DFT results

Formula & Space group & Case & Functional & Remark & Result \\
\hline
zirconium monosilicide (ZrSi) & Cmcm, No. 63 & 0.2 at.% Zr-rich & PBEsol + dilute-defect thermodynamics & the same calculation in r2SCAN missed its lab check on diffusion in compounds & apparent activation energy for a-axis diffusion by the Si vacancy mechanism at 300 °C, vacancy formation plus migration 4.40 eV; Ea = E_f + Em for diffusion along [100] mediated by Zr antisite-vacancy pairs at 300 °C, effective value 4.08 eV; total effective activation energy along a for diffusion by vacancy pairs (divacancies) at 300 °C, formation plus migration 6.18 eV; effective diffusion activation energy Ea at 300 °C, Si self-interstitial mechanism, a direction, sum of formation and migration energies 7.86 eV \\
vanadium disilicide (VSi2) & P6222, No. 180 & 0.2 at.% Si-rich & PBEsol + dilute-defect thermodynamics & the same calculation in r2SCAN missed its lab check on diffusion in compounds & c-axis effective activation energy for diffusion mediated by Si vacancies at 300 °C, E_f + Em 3.99 eV; apparent activation energy for diffusion parallel to c by the Si interstitial mechanism at 300 °C, formation and migration energies combined 4.40 eV; Q_eff (V interstitial, ∥ c, 300 °C), formation plus migration 8.97 eV \\
LuSi & Cmcm & 0.2 at.% excess Si & PBEsol + dilute-defect thermodynamics & the same calculation in r2SCAN missed its lab check on diffusion in compounds; a lower path may exist & effective Arrhenius activation energy at 300 °C for vacancy-mechanism diffusion along [010] via V_Si, vacancy formation included 7.89 eV; apparent b-axis diffusion activation energy at 300 °C, Lu antisite–vacancy complex mechanism, formation plus migration 13.10 eV; apparent b-axis diffusion activation energy at 300 °C, Si antisite–vacancy complex mechanism, formation plus migration 2.75 eV; effective activation energy for divacancy-mediated diffusion along the b axis at 300 °C (formation + migration) 5.78 eV \\
scandium monosilicide (ScSi) & Cmcm, No. 63 & 0.2 at.% Sc-rich & PBEsol + dilute-defect thermodynamics & the same calculation in r2SCAN missed its lab check on diffusion in compounds; a lower path may exist & effective Arrhenius activation energy at 300 °C for vacancy-mechanism diffusion along [010] via V_Si, vacancy formation included 4.62 eV; apparent b-axis diffusion activation energy at 300 °C, Si antisite–vacancy complex mechanism, formation plus migration 11.85 eV; effective activation energy for divacancy-mediated diffusion along the b axis at 300 °C (formation + migration) 5.77 eV; sum of effective formation and migration energies for Si interstitial diffusion along b at 300 °C 6.70 eV \\